Bi3B4Br5 [P1] by r²SCAN+rVV10 -> cell volume per atom 26.7 Å³ per atom
Au$_7$F$_{48}$GeSb$_7$Tc [P1] by r²SCAN+rVV10 -> cell volume per atom 14.6 Å³ per atom